First-principles data

Crystal; Space group; System; Functional; Shortest distance from Zn to the nearest Zn [Å]; Shortest distance from Zn to the nearest Al [Å]; Shortest distance from Zn to the nearest Ni [Å]; Shortest distance from Al to the nearest Al [Å]; Shortest distance from Al to the nearest Ni [Å]; Shortest distance from Ni to the nearest Ni [Å]
NiAl; Pm-3m; randomly placed Zn atoms on Al sites, 6.1 per 100 lattice sites, or 12% of the Al sites; GGA-PBEsol; 2.83; 2.82; 2.47; 2.84; 2.44; 2.79